Simulation summary

formula; system; functional; remark; result
amorphous HfO2 surface bearing 6.7 OH groups per nm²; "reaction HfCl4 → HfCl3* + Cl* at a full inhibitor layer of butanethiol (bound by BuSH + OH* → C4H9S* + H2O; 3.3 per nm²), less one molecule per cell,, slab cell with a surface area of 1.19 nm²"; r2SCAN+rVV10; "not checked against measurements; one patch of a glass that a learned potential made"; "transition-state energy relative to the separated reactants -1.06 eV; transition-state energy relative to the adsorbed state 0.65 eV; change in transition-state energy on inhibition, inhibited minus uninhibited, most favourable site on each surface 1.21 eV; ΔE_rxn (separated reactants → adsorbed products) -1.33 eV"
hexagonal wurtzite Al0.75Y0.25N(0001) slab between the Si-terminated (111) surfaces of two NiSi2 electrodes shorted together; 8 cation planes thick, ordered alloy with zigzag chains of the rarer cation, fluorite-type NiSi2 strained to fit the film, abrupt single-domain model, at the interface that the polarization points away from; r2SCAN+rVV10; not checked against measurements; "film–electrode spacing, measured from the outermost cations to the first electrode plane 2.44 Å; first-layer buckling of the electrode 0.09 Å; Q_Bader/A of the electrode's nearer half 4.72 e/nm²; ⟨q_Bader⟩ of the film's outermost N atoms -2.24 e; maximum height of the film's N atoms above its outermost cation plane 0.82 Å"
the gas-phase reaction MoBr4 → MoBr3 + Br; -; RPBE//PBE0-D3(BJ); not checked against measurements; enthalpy of reaction at 298 K 269.8 kJ mol⁻¹
gas-phase reaction WCl6 + HF → WFCl5 + HCl; -; r2SCAN-D4//PBE0-D3(BJ); -; enthalpy of reaction at 298 K -31.4 kJ mol⁻¹